DFT results

Q: What does r²SCAN+SOC give for BaZrP₂(112̄0) in No. 166 (thickness t = 7.8 Å) (remark: doubtful: it includes the strain energy of another functional's geometry)?
A: The surface energy per unit area is 0.79 J/m².

Task: estimate the HISS result for the (110) surface of YRhGe in Pnma (7.2 Å film).
Answer: workfunction 3.72 eV

Q: What does rev-vdW-DF2 give for α-TiCl3 in R-3?
A: The formation energy from the elements is -1.79 eV/atom.
Experimentally, it has a formation enthalpy of -172.5 kcal/mol, or -1.87 eV/atom (BiI3 type, 298 K).

Task: estimate the HSE06+D3(BJ) result for a two-dimensional (2D) nanosheet of NbMoSe₃Te in No. 31 (1L).
Answer: density of states within about 0.2 eV of the Fermi energy 0.517 states/eV per atom